| formula | symmetry | system | theory | remark | result |
|---|---|---|---|---|---|
| SrPtGe3 | I4mm | at 5 GPa | N12 | - | density of states within about 0.2 eV of the Fermi level 0.305 states/eV per atom |
| In2GeO | R-3m | - | BEEF-vdW | doubtful | density of states within about 0.2 eV of the Fermi level 0.317 states/eV per atom |
| Ru<sub>2</sub>Al<sub>3</sub> | I4/mmm | -1.5% biaxial strain parallel to (110) | OFR2 | - | density of states within about 0.2 eV of the Fermi level 0.256 states/eV per atom; energy relative to the unstrained cell 8.457 meV/atom; mean in-plane stress, positive in tension -6.599 GPa |
| LaMoGeN | P4/nmm | - | TM | - | density of states within about 0.2 eV of the Fermi level 0.401 states/eV per atom |